Relaxed structures from a DFT study of interstitial H near the interface of Si3N4 on Si(111)

They can include metastable forms and reference structures, such as a clean host or a free molecule. Learned potentials proposed many of the starting structures, and made any amorphous part.

A periodic cell (H26N83Si172, charge -1), relaxed in r2SCAN:
281
Lattice="11.5491 0 0 0 13.3358 0 -0.9832 0.6514 26.3475" pbc="T T T"
Si 1.613 3.39 0.495
Si 7.43 6.509 0.451
Si 11.143 6.683 0.47
Si 3.619 6.924 0.567
Si 11.225 0.312 0.732
Si 5.276 3.599 0.701
Si 1.792 10.182 0.662
Si 5.689 10.209 0.713
Si 3.492 0.188 0.775
Si 9.322 10.236 0.925
Si 9.341 3.389 1.004
Si 7.492 0.183 1.148
Si 1.645 5.689 1.182
Si 11.319 9 1.262
Si 7.475 8.854 1.389
Si 5.445 5.76 1.528
Si 3.689 9.098 1.46
Si 1.574 12.395 1.498
Si 3.485 2.384 1.575
Si 7.257 2.476 1.608
Si 9.322 5.668 1.598
Si 5.466 12.406 1.55
Si 11.322 2.413 1.719
Si 9.434 12.417 1.804
Si 1.669 5.689 3.668
Si 11.322 9.011 3.72
Si 3.636 9.049 3.819
Si 7.447 8.979 3.793
Si 3.552 2.386 3.919
Si 7.381 2.417 3.945
Si 5.511 5.744 3.89
Si 9.349 5.714 3.935
Si 1.627 12.39 3.87
Si 5.481 12.405 3.892
Si 11.299 2.381 4.025
Si 9.422 12.384 4.083
Si 1.689 7.902 4.54
Si 3.563 4.617 4.637
Si 9.395 7.949 4.629
Si 7.417 11.243 4.608
Si 3.567 11.264 4.622
Si 1.66 1.254 4.745
Si 5.479 1.283 4.715
Si 9.325 1.299 4.748
Si 7.415 4.623 4.72
Si 11.314 4.628 4.658
Si 5.524 7.949 4.681
Si 11.327 11.203 4.695
Si 1.688 7.901 6.935
Si -0.262 4.605 7.025
Si 3.583 4.594 7.024
Si 5.515 7.945 7.033
Si 9.374 7.935 6.994
Si -0.242 11.258 7.034
Si 3.583 11.261 6.968
Si 7.406 11.266 6.983
Si 1.66 1.266 7.087
Si 5.503 1.28 7.062
Si 9.329 1.272 7.093
Si 7.439 4.611 7.063
Si 1.678 10.13 7.737
Si 9.343 10.165 7.733
Si -0.241 6.823 7.771
Si 3.6 6.802 7.805
Si 7.434 6.834 7.809
Si 5.493 10.171 7.813
Si -0.277 13.5 7.85
Si 3.591 13.465 7.787
Si 1.647 3.503 7.853
Si 5.525 3.504 7.866
Si 9.353 3.484 7.865
Si 7.398 13.479 7.869
Si -0.239 6.81 10.119
Si 1.667 10.154 10.063
Si 9.336 10.163 10.058
Si 3.598 13.458 10.111
Si 1.637 3.508 10.229
Si 9.342 3.457 10.238
Si 3.624 6.773 10.172
Si 7.422 6.817 10.16
Si 5.493 10.165 10.178
Si -0.276 13.529 10.222
Si 5.562 3.499 10.252
Si 7.386 13.469 10.26
Si 3.601 2.348 10.83
Si 3.549 9.009 10.847
Si -0.278 9.062 10.768
Si 9.36 5.708 10.877
Si 7.443 9.047 10.889
Si 9.349 12.35 10.912
Si 1.674 12.375 10.88
Si 1.68 5.745 11.01
Si -0.285 2.42 11.121
Si 5.546 5.713 11.114
Si 5.435 12.36 11.073
Si 7.438 2.331 11.166
Si 3.597 2.344 13.125
Si -0.337 9.049 13.064
Si 9.376 5.774 13.186
Si 3.467 9.023 13.159
Si 7.422 9.054 13.215
Si 9.338 12.322 13.242
Si 1.638 12.423 13.216
Si 1.777 5.798 13.393
Si 5.334 12.331 13.48
Si 7.463 2.289 13.645
Si -0.29 2.549 13.552
Si 5.598 5.723 13.557
Si -0.232 11.233 13.915
Si 1.664 1.337 14.022
Si 9.352 7.968 14.028
Si 5.434 8.084 14.005
Si 7.345 11.26 13.987
Si 3.641 4.475 14.076
Si 1.513 8.056 14.079
Si -0.221 4.99 14.221
Si 3.365 11.107 14.162
Si 9.536 1.052 14.301
Si 5.307 1.203 14.325
Si 7.645 4.638 14.316
H 7.287 11.193 15.466
N 5.395 8.701 15.626
N 0.195 11.255 15.638
N 1.958 1.439 15.731
N 3.533 3.87 15.681
N 9.662 7.982 15.672
H 9.162 10.651 15.714
H 7.113 2.147 15.792
N 1.048 8.426 15.802
H 9.322 9.921 15.778
N 3.012 10.454 15.818
N -0.406 5.74 15.855
N 9.862 13.583 15.869
N 8.102 4.794 16.007
N 4.781 1.219 16.065
H 6.197 8.421 16.189
Si 3.343 2.234 16.305
Si -0.417 7.567 16.297
Si 1.335 10.1 16.33
H 1.545 0.764 16.382
Si 9.742 5.002 16.602
Si 4.317 9.579 16.628
H -0.316 3.16 16.667
Si -0.556 12.407 16.677
N 7.154 2.259 16.805
N 10.253 3.36 16.832
Si 7.111 3.956 17.245
Si 8.789 13.37 17.215
Si 4.029 4.396 17.264
N 7.065 13.024 17.283
Si 5.953 1.153 17.369
N 5.633 4.629 17.495
H 3.227 7.649 17.51
H 8.118 7.975 17.535
H 3.529 12.435 17.585
H 1.994 5.444 17.652
N 5.239 10.577 17.679
N 9.717 11.954 17.722
N 0.682 13.072 17.742
N 3.668 8.519 17.798
N 3.262 2.871 17.885
N 2.934 5.526 18.029
N 1.008 10.401 18.036
Si 6.632 11.513 18.041
N 9.536 5.837 18.094
N -0.67 8.133 18.066
H 0.335 0.563 18.223
Si 9.636 2.73 18.279
Si 9.264 7.484 18.28
N 9.386 1.062 18.449
N 7.873 10.388 18.546
N 3.236 12.161 18.518
N 8.168 3.626 18.638
Si 1.57 11.936 18.716
H 10.074 5.462 18.869
N 5.14 1.437 19.017
Si 0.097 9.325 19.042
H 0.144 3.556 19.137
Si 4.472 11.157 19.177
Si 9.268 11.228 19.159
Si 4.451 8.381 19.302
Si 3.767 2.553 19.446
N -0.591 2.918 19.414
N 6.141 8.131 19.373
N 5.901 12.074 19.489
H 7.341 1.074 19.565
Si 3.081 5.577 19.736
Si 7.376 9.257 19.673
H 1.637 1.74 19.915
Si 8.706 0.676 19.955
N 8.491 7.777 19.956
N 10.36 10.159 20.023
N 3.719 7.121 20.145
Si 7.793 4.196 20.166
Si 5.595 13.591 20.173
N 4.066 4.159 20.268
N 6.604 5.426 20.281
N 4.141 9.817 20.269
N 8.613 12.341 20.339
N 1.197 9.002 20.368
N 2.443 1.973 20.491
N 1.532 6.107 20.535
Si 6.859 7.024 20.453
N 1.518 11.968 20.453
H 9.13 7.857 20.75
Si 2.215 7.687 20.831
N 9.287 4.536 20.935
Si 10.382 3.175 20.984
N 9.184 1.831 21.163
N 6.782 3.255 21.235
Si 5.508 4.422 21.214
N 7.227 9.938 21.219
N 4.381 12.963 21.273
Si 1.373 10.488 21.378
N 6.569 0.675 21.58
Si 2.78 12.508 21.624
Si 7.762 11.549 21.722
N 0.335 3.916 21.785
Si 10.225 10.101 21.794
Si 0.67 5.576 21.903
Si 7.618 1.977 21.973
Si 3.784 9.648 22.034
N 6.551 7.359 22.136
Si 2.077 1.954 22.203
N 2.755 10.933 22.347
N 2.75 8.252 22.381
Si 9.433 5.045 22.526
N -0.831 6.211 22.529
Si 6.623 8.978 22.544
N 0.163 10.438 22.529
N 9.138 11.171 22.619
Si 5.499 13.144 22.576
N 9.622 8.7 22.774
N 2.428 13.673 22.774
N 5.186 4.998 22.865
N 6.546 11.899 23.014
H 2.617 5.49 23.093
N 5.097 9.552 23.065
N 0.603 1.922 23.191
N 3.338 2.694 23.244
N 8.057 5.509 23.323
N 1.696 5.883 23.286
N 9.958 3.634 23.424
Si 6.461 6.122 23.379
Si 0.104 3.528 23.489
N 7.82 1.914 23.672
Si 10.495 7.478 23.658
Si 1.989 7.545 23.775
Si 8.92 9.926 23.805
Si 3.304 1.077 24.029
Si 4.395 3.859 23.994
N 4.968 13.911 24.021
N 0.44 8.208 24.145
N 7.301 9.536 24.089
Si 5.958 10.657 24.071
Si 0.21 9.947 24.184
Si 6.363 1.536 24.56
Si 9.127 2.68 24.591
Si 0.592 1.71 24.898
N 5.61 2.998 24.867
N 10.191 10.175 24.92
Si 8.353 5.706 25.003
H 3.926 7.956 24.971
H 2.055 11.182 24.98
N 9.686 6.875 25.134
N 0.642 3.488 25.165
H 6.297 3.674 25.199
N 6.73 6.456 25.151
N 2.976 7.659 25.174
H 4.948 12.257 25.216
H 3.329 5.543 25.32
N 1.152 10.834 25.275
H 10.155 11.11 25.309
N 2.167 0.994 25.385
N 10.354 1.472 25.354
N 3.865 4.686 25.389
N 5.064 11.254 25.377
N 8.534 4.042 25.603
H 7.67 13.33 25.598
H 8.145 11.28 25.837
N 7.075 0.769 25.863

A periodic cell (H26N83Si172, charge +1), relaxed in r2SCAN:
281
Lattice="11.5491 0 0 0 13.3358 0 -0.9832 0.6514 26.3475" pbc="T T T"
Si 1.614 3.392 0.492
Si 7.43 6.511 0.453
Si 11.143 6.689 0.463
Si 3.617 6.929 0.566
Si 11.223 0.313 0.731
Si 5.277 3.604 0.705
Si 1.788 10.188 0.655
Si 5.686 10.212 0.717
Si 3.493 0.191 0.772
Si 9.32 10.243 0.923
Si 9.348 3.388 0.994
Si 7.492 0.187 1.149
Si 1.644 5.694 1.174
Si 11.318 9.006 1.257
Si 7.475 8.859 1.386
Si 5.444 5.767 1.526
Si 3.685 9.104 1.454
Si 1.574 12.4 1.491
Si 5.466 12.412 1.547
Si 3.486 2.388 1.571
Si 7.262 2.482 1.602
Si 9.325 5.669 1.588
Si 11.327 2.415 1.716
Si 9.434 12.424 1.804
Si 1.673 5.701 3.661
Si 11.326 9.025 3.715
Si 7.45 8.992 3.79
Si 3.637 9.063 3.814
Si 3.558 2.4 3.914
Si 7.389 2.43 3.94
Si 9.355 5.723 3.926
Si 5.514 5.758 3.887
Si 1.631 12.406 3.862
Si 5.486 12.421 3.886
Si 11.307 2.392 4.024
Si 9.427 12.401 4.083
Si 1.693 7.915 4.531
Si 3.567 4.631 4.629
Si 11.319 4.64 4.647
Si 9.4 7.96 4.615
Si 3.571 11.282 4.605
Si 7.422 11.259 4.597
Si 1.671 1.268 4.743
Si 5.486 1.299 4.706
Si 9.331 1.316 4.747
Si 7.419 4.637 4.709
Si 5.525 7.965 4.674
Si 11.333 11.22 4.683
Si 1.695 7.92 6.927
Si 3.592 11.29 6.947
Si -0.254 4.62 7.014
Si 3.589 4.613 7.017
Si 5.516 7.966 7.027
Si 9.38 7.952 6.979
Si -0.232 11.283 7.021
Si 7.413 11.291 6.971
Si 1.68 1.284 7.088
Si 5.514 1.301 7.055
Si 9.339 1.296 7.096
Si 7.443 4.629 7.051
Si 1.692 10.156 7.709
Si 9.353 10.187 7.704
Si 1.655 3.524 7.846
Si -0.235 6.837 7.753
Si 3.603 6.819 7.801
Si 7.438 6.853 7.787
Si 5.497 10.199 7.787
Si -0.262 13.526 7.838
Si 3.612 13.482 7.796
Si 5.531 3.524 7.856
Si 9.359 3.513 7.862
Si 7.406 13.502 7.864
Si 1.695 10.195 10.03
Si 9.347 10.195 10.026
Si -0.229 6.824 10.102
Si 7.415 6.841 10.136
Si 5.49 10.208 10.148
Si 3.634 13.477 10.129
Si 1.647 3.529 10.223
Si 5.57 3.52 10.243
Si 9.345 3.489 10.24
Si 3.628 6.794 10.172
Si -0.254 13.564 10.209
Si 7.399 13.5 10.259
Si -0.252 9.089 10.685
Si 3.611 2.372 10.83
Si 3.56 9.037 10.827
Si 7.435 9.082 10.817
Si 9.354 5.752 10.869
Si 1.695 12.409 10.871
Si 9.372 12.381 10.875
Si 1.682 5.763 11.012
Si -0.28 2.456 11.115
Si 5.552 5.731 11.105
Si 5.474 12.375 11.112
Si 7.446 2.364 11.168
Si -0.212 9.129 12.971
Si 3.609 2.368 13.125
Si 3.5 9.067 13.139
Si 7.381 9.119 13.135
Si 9.354 5.817 13.196
Si 9.387 12.366 13.195
Si 1.693 12.48 13.208
Si 1.776 5.811 13.407
Si -0.302 2.58 13.552
Si 5.602 5.74 13.551
Si 5.409 12.338 13.554
Si 7.475 2.326 13.651
Si 9.391 8.098 13.722
Si -0.182 11.296 13.874
Si 1.669 1.391 14.032
Si 5.439 8.083 14.002
Si 7.46 11.272 14.024
Si 3.648 4.49 14.095
Si 1.556 8.07 14.056
Si -0.261 5.05 14.207
Si 3.399 11.14 14.175
Si 9.536 1.08 14.3
Si 5.315 1.231 14.339
Si 7.64 4.677 14.37
N 9.712 8.407 15.549
H 7.651 11.036 15.49
N 5.351 8.625 15.645
N 0.133 11.216 15.623
N 1.945 1.472 15.743
N 3.534 3.888 15.696
H 9.802 9.42 15.691
H 7.08 2.16 15.793
N 10.955 5.924 15.845
N 1.025 8.453 15.781
N 3.003 10.46 15.814
N 9.852 13.59 15.855
N 4.773 1.237 16.068
N 8.108 4.838 16.073
H 8.879 8.153 16.089
Si 3.34 2.251 16.317
H 5.966 8.125 16.285
Si 1.339 10.131 16.323
H 1.536 0.783 16.378
Si -0.349 7.6 16.357
Si 4.298 9.562 16.632
H -0.29 3.145 16.666
Si 9.733 4.989 16.694
Si -0.583 12.408 16.66
N 7.149 2.256 16.806
N 10.289 3.37 16.855
Si 8.763 13.354 17.19
Si 7.102 3.943 17.277
Si 4.029 4.403 17.284
N 7.043 13.007 17.252
Si 5.941 1.151 17.374
N 5.635 4.642 17.506
H 3.233 7.617 17.52
H 8.279 7.738 17.543
N 9.67 11.895 17.65
H 3.524 12.429 17.573
H 1.987 5.384 17.694
N 5.221 10.566 17.667
N 0.654 13.058 17.727
N 3.651 8.502 17.801
N 3.262 2.881 17.896
N 2.929 5.534 18.041
N 10.857 8.148 18.043
N 0.996 10.407 18.018
Si 6.616 11.496 18.024
H 0.324 0.567 18.191
N 9.665 5.758 18.24
Si 9.651 2.696 18.294
N 9.386 1.026 18.429
Si 9.345 7.368 18.495
N 7.856 10.34 18.515
N 3.227 12.158 18.505
N 8.177 3.604 18.646
Si 1.562 11.945 18.714
N 5.134 1.428 19.013
H 10.023 5.25 19.041
Si 0.106 9.348 19.047
Si 9.247 11.202 19.128
H 0.163 3.491 19.173
Si 4.46 11.153 19.175
Si 4.442 8.371 19.306
N -0.598 2.88 19.444
N 6.14 8.099 19.356
H 7.336 1.055 19.534
Si 3.76 2.548 19.457
N 5.896 12.061 19.47
Si 7.342 9.25 19.677
Si 3.079 5.568 19.755
Si 8.694 0.653 19.942
H 1.647 1.683 19.92
N 8.49 7.768 20.014
N 10.351 10.146 19.997
Si 7.788 4.161 20.185
N 3.721 7.113 20.155
Si 5.591 13.576 20.165
N 4.063 4.15 20.276
N 6.607 5.402 20.29
N 4.141 9.809 20.263
N 8.598 12.313 20.301
N 1.197 8.998 20.351
N 1.509 11.967 20.443
N 2.439 1.967 20.491
N 1.526 6.105 20.535
Si 6.82 7 20.476
Si 2.211 7.68 20.835
N 9.286 4.511 20.936
H 9.068 7.889 20.858
Si 10.379 3.141 21.024
N 9.17 1.801 21.154
N 6.769 3.223 21.237
Si 5.504 4.401 21.23
N 7.202 9.928 21.212
N 4.378 12.949 21.258
Si 1.37 10.488 21.375
N 6.582 0.636 21.563
Si 2.775 12.512 21.62
Si 7.743 11.545 21.711
N 0.348 3.907 21.788
Si 10.219 10.101 21.784
Si 0.67 5.568 21.909
Si 7.612 1.946 21.976
Si 3.776 9.645 22.038
N 6.526 7.351 22.141
Si 2.07 1.956 22.207
N 2.75 10.934 22.335
N 2.735 8.257 22.377
Si 9.428 5.037 22.524
N -0.838 6.204 22.518
N 0.154 10.436 22.515
Si 6.605 8.971 22.551
N 9.124 11.166 22.595
Si 5.493 13.131 22.57
N 9.612 8.694 22.749
N 2.427 13.672 22.767
N 5.184 4.987 22.869
N 6.535 11.884 23.007
H 2.609 5.48 23.116
N 5.083 9.546 23.071
N 0.595 1.91 23.188
N 3.331 2.693 23.243
N 8.055 5.508 23.317
N 1.69 5.886 23.289
N 9.953 3.603 23.39
Si 6.455 6.109 23.392
Si 0.105 3.519 23.492
Si 10.489 7.475 23.649
N 7.814 1.898 23.669
Si 1.981 7.546 23.779
Si 8.911 9.921 23.79
Si 3.3 1.074 24.027
Si 4.388 3.852 24.002
N 4.966 13.909 24.005
N 0.431 8.211 24.13
N 7.294 9.529 24.081
Si 5.95 10.652 24.077
Si 0.203 9.95 24.178
Si 6.357 1.527 24.562
Si 9.126 2.666 24.584
Si 0.586 1.7 24.898
N 5.604 2.987 24.869
N 10.181 10.172 24.9
Si 8.355 5.704 25.002
H 3.916 7.979 24.966
H 2.046 11.191 24.971
N 9.684 6.877 25.125
N 0.635 3.483 25.162
H 6.286 3.663 25.211
N 6.73 6.451 25.151
N 2.971 7.665 25.171
H 4.954 12.259 25.22
N 10.349 1.464 25.349
H 3.342 5.554 25.321
N 1.144 10.838 25.265
H 10.139 11.102 25.3
N 2.165 0.991 25.381
N 3.866 4.689 25.391
N 5.059 11.255 25.378
N 8.546 4.037 25.59
H 7.671 13.326 25.602
H 8.144 11.286 25.834
N 7.068 0.761 25.862

A periodic cell (H26N83Si172, charge +1), relaxed in r2SCAN:
281
Lattice="11.5491 0 0 0 13.3358 0 -0.9832 0.6514 26.3475" pbc="T T T"
Si 7.434 6.507 0.442
Si 1.614 3.395 0.506
Si 11.147 6.691 0.467
Si 3.622 6.939 0.567
Si 11.212 0.311 0.727
Si 5.283 3.612 0.692
Si 1.783 10.192 0.663
Si 5.683 10.211 0.714
Si 3.487 0.193 0.77
Si 9.316 10.242 0.922
Si 9.363 3.382 0.96
Si 7.484 0.187 1.141
Si 1.649 5.699 1.175
Si 11.315 9.007 1.264
Si 7.472 8.857 1.381
Si 5.447 5.771 1.521
Si 3.682 9.11 1.46
Si 1.568 12.405 1.493
Si 5.46 12.411 1.544
Si 3.494 2.392 1.564
Si 7.271 2.487 1.582
Si 9.328 5.662 1.575
Si 11.328 2.412 1.713
Si 9.425 12.425 1.8
Si 1.673 5.707 3.659
Si 11.324 9.027 3.718
Si 7.448 8.993 3.786
Si 3.636 9.068 3.818
Si 3.56 2.405 3.908
Si 7.391 2.437 3.924
Si 9.353 5.721 3.916
Si 5.515 5.763 3.883
Si 1.627 12.411 3.863
Si 5.482 12.423 3.884
Si 11.304 2.395 4.021
Si 9.423 12.403 4.079
Si 1.692 7.918 4.533
Si 3.567 4.637 4.625
Si 11.318 4.644 4.643
Si 9.397 7.959 4.611
Si 3.568 11.287 4.609
Si 7.418 11.26 4.594
Si 1.671 1.273 4.739
Si 5.488 1.305 4.697
Si 9.328 1.319 4.74
Si 7.419 4.639 4.704
Si 5.524 7.968 4.674
Si 11.329 11.223 4.683
Si 1.694 7.924 6.928
Si 5.512 1.308 7.047
Si -0.257 4.629 7.011
Si 3.586 4.622 7.013
Si 7.441 4.635 7.048
Si 5.516 7.971 7.027
Si 9.377 7.954 6.977
Si -0.236 11.286 7.02
Si 3.588 11.293 6.952
Si 7.408 11.292 6.968
Si 1.678 1.291 7.084
Si 9.334 1.301 7.088
Si 1.686 10.158 7.711
Si 9.347 10.189 7.701
Si -0.266 0.195 7.83
Si 1.651 3.531 7.841
Si 5.527 3.533 7.85
Si -0.237 6.846 7.757
Si 3.604 6.826 7.802
Si 7.435 6.857 7.791
Si 5.494 10.203 7.795
Si 3.611 13.489 7.79
Si 9.357 3.517 7.853
Si 7.401 13.505 7.854
Si 1.685 10.193 10.032
Si 9.344 10.193 10.023
Si -0.233 6.84 10.107
Si 7.417 6.846 10.142
Si 3.63 13.484 10.124
Si 1.642 3.544 10.218
Si 5.558 3.537 10.236
Si 9.345 3.499 10.229
Si 3.63 6.804 10.175
Si 5.49 10.207 10.159
Si 7.392 13.5 10.247
Si -0.258 13.57 10.2
Si -0.26 9.101 10.715
Si 3.603 2.381 10.821
Si 3.553 9.044 10.834
Si 7.439 9.084 10.835
Si 9.357 5.755 10.869
Si 1.69 12.411 10.853
Si 9.367 12.384 10.86
Si 1.682 5.778 11.01
Si 7.435 2.371 11.132
Si -0.282 2.462 11.105
Si 5.553 5.742 11.12
Si 5.468 12.381 11.111
Si -0.29 9.123 13.005
Si 3.589 2.389 13.116
Si 3.471 9.071 13.147
Si 9.368 5.822 13.189
Si 7.389 9.098 13.154
Si 9.368 12.357 13.178
Si 1.669 12.469 13.185
Si 1.778 5.844 13.4
Si -0.296 2.595 13.542
Si 7.462 2.341 13.601
Si 5.608 5.751 13.58
Si 5.393 12.345 13.557
Si 9.357 8.063 13.863
Si -0.209 11.305 13.888
Si 1.657 1.371 14.008
Si 5.425 8.114 14.005
Si 7.443 11.266 14.017
Si 3.639 4.511 14.092
Si 1.514 8.107 14.072
Si 9.515 1.091 14.227
Si -0.241 5.063 14.209
Si 3.375 11.15 14.17
Si 5.307 1.254 14.307
Si 7.667 4.662 14.35
H 7.637 11.065 15.493
N 9.653 8.204 15.589
N 5.367 8.743 15.621
N 0.116 11.341 15.634
N 1.94 1.434 15.725
N 3.502 3.898 15.694
H 7.119 2.038 15.753
N -0.513 5.884 15.842
N 1.001 8.497 15.79
N 2.969 10.502 15.817
N 9.727 13.668 15.863
N 8.193 4.706 16.048
H 9.282 9.059 15.986
N 4.784 1.319 16.053
H 6.134 8.434 16.215
Si 3.298 2.262 16.301
Si -0.432 7.642 16.312
Si 1.286 10.178 16.32
H 1.509 0.774 16.372
Si 4.27 9.605 16.623
H -0.178 3.161 16.708
Si 9.806 4.982 16.689
Si 10.888 12.514 16.671
N 7.327 2.041 16.764
Si 8.474 0.58 17.043
N 10.424 3.39 16.984
H 9.204 11.073 16.99
Si 7.246 3.828 17.26
Si 4.074 4.34 17.274
N 6.982 13.018 17.265
Si 5.856 1.118 17.385
N 5.71 4.327 17.449
H 3.236 7.646 17.494
H 8.187 7.818 17.537
H 2.143 5.53 17.596
N 9.714 11.692 17.613
H 3.464 12.401 17.55
N 5.193 10.601 17.67
N 3.644 8.528 17.79
N 0.55 13.093 17.8
N 3.224 2.865 17.89
N 3.061 5.539 18.029
N 10.829 8.168 18.042
N 0.981 10.423 18.028
Si 6.595 11.511 18.044
N 9.599 5.787 18.201
H 0.285 0.612 18.282
N 9.418 1.004 18.417
Si 9.803 2.686 18.401
Si 9.283 7.416 18.412
N 7.832 10.355 18.525
N 3.185 12.188 18.504
N 8.26 3.521 18.652
Si 1.515 11.955 18.724
N 5.112 1.427 19.006
H 10.112 5.382 18.978
Si 0.083 9.346 19.039
Si 4.425 11.176 19.174
Si 9.232 11.181 19.169
Si 4.43 8.392 19.296
H 0.269 3.371 19.371
N 6.122 8.102 19.355
H 7.337 1.054 19.515
Si 3.735 2.558 19.452
N 5.873 12.068 19.486
N -0.513 2.77 19.6
Si 3.104 5.584 19.747
Si 7.332 9.241 19.675
Si 8.686 0.641 19.928
H 1.689 1.574 19.941
N 8.475 7.774 19.993
N 10.335 10.139 20.028
Si 7.83 4.15 20.165
N 6.637 5.392 20.246
N 3.717 7.135 20.155
Si 5.55 13.575 20.172
N 4.079 4.154 20.257
N 1.181 9.001 20.35
N 4.121 9.827 20.257
N 8.594 12.312 20.306
N 2.439 1.983 20.492
N 1.54 6.099 20.528
Si 6.829 6.997 20.455
N 1.484 11.972 20.454
Si 2.203 7.69 20.829
H 9.072 7.884 20.822
N 9.323 4.492 20.923
N 9.148 1.761 21.165
Si 10.38 3.087 21.158
N 6.79 3.222 21.209
Si 5.529 4.397 21.203
N 7.193 9.926 21.208
N 4.347 12.942 21.259
Si 1.355 10.485 21.38
N 6.542 0.644 21.552
Si 2.744 12.516 21.63
Si 7.735 11.532 21.72
N 0.425 3.904 21.834
Si 10.213 10.086 21.802
Si 0.71 5.569 21.924
Si 7.593 1.93 21.964
Si 3.765 9.658 22.03
N 6.527 7.34 22.126
Si 2.046 1.991 22.207
N 2.735 10.941 22.342
N 2.727 8.274 22.37
Si 9.44 5.05 22.499
N -0.81 6.191 22.534
Si 6.595 8.961 22.542
N 0.146 10.433 22.528
N 9.113 11.153 22.605
Si 5.47 13.125 22.566
N 5.204 4.975 22.846
N 9.61 8.681 22.762
N 2.406 13.694 22.758
N 6.524 11.887 23.002
H 2.65 5.52 23.119
N 5.076 9.546 23.058
N 0.573 1.901 23.199
N 3.314 2.707 23.245
N 9.958 3.547 23.299
N 8.075 5.513 23.303
N 1.725 5.911 23.297
Si 6.466 6.102 23.379
Si 0.124 3.522 23.512
N 7.796 1.886 23.656
Si 10.501 7.471 23.658
Si 1.993 7.569 23.783
Si 8.902 9.906 23.8
Si 3.281 1.083 24.02
Si 4.389 3.857 23.989
N 4.945 13.908 23.998
N 0.436 8.215 24.141
N 7.281 9.519 24.077
Si 5.941 10.647 24.071
Si 0.197 9.952 24.189
Si 9.124 2.643 24.549
Si 6.342 1.518 24.556
Si 0.566 1.687 24.903
N 5.597 2.983 24.858
N 10.172 10.165 24.908
Si 8.368 5.704 24.991
H 3.925 8.018 24.974
H 2.035 11.201 24.977
N 6.74 6.441 25.138
N 9.692 6.875 25.127
N 0.613 3.481 25.175
H 6.28 3.658 25.201
N 2.983 7.694 25.174
H 4.935 12.251 25.211
N 10.333 1.452 25.337
H 3.361 5.573 25.308
N 1.134 10.847 25.272
H 10.126 11.095 25.308
N 2.152 0.992 25.379
N 3.881 4.706 25.377
N 5.049 11.249 25.371
N 8.583 4.029 25.551
H 7.652 13.309 25.594
H 8.139 11.282 25.831
N 7.054 0.749 25.852
